According to rev-vdW-DF2, an adlayer of TiCp on Si/Ti-terminated Ti5Si3(0001) (slab area 1.44 × 10⁻¹⁴ cm² per cell) (remark: not checked against measurements) has a ΔEf per adsorbate at 2.1 nm^-2 vs. Ti(s), CH4(g), H2(g), mean of 3.21 eV and a ΔEf per adsorbate at 3.5 nm^-2 vs. Ti(s), CH4(g), H2(g), mean of 3.70 eV. At the HSE level, the S–B complex (S_N–B_Al) in 2H-aluminum nitride (charge 0, spin 1/2, about Cs symmetry, nucleus: S with 3 Al at 2.18 to 2.21 Å, part of the defect, 2.52 Å from the atom with the most spin) (remark: this charge is never the stable one; the isotropic part lacks core polarization) shows an isotropic ³³S hyperfine constant of 0.74 MHz and a ³³S anisotropic hf interaction constant b (A_parallel = a_iso + 2b) of 0.23 MHz.